Calculated properties

The etch step *AsH + HCl(g) → Cl (on 2 Ga) + *AsH-H (HCl splitting its H-Cl bond) on GaAs(100)-(2×2), ending in As dimers with one H each (surface area of 1.28 nm² per cell) was studied in r²SCAN+rVV10, where its arsenic-hydrogen distance in the transition-state geometry, for the bond that forms equals 1.72 Å, its interatomic Cl-H distance in the activated complex (bond cleaved by the reaction) equals 1.63 Å and its lower bound on ν‡, the imaginary frequency at the saddle point equals 358 cm⁻¹.